First-principles data

Within r2SCAN meta-GGA, PtScZn in Pnma is found to have a V/N of 17.2 Å³/atom.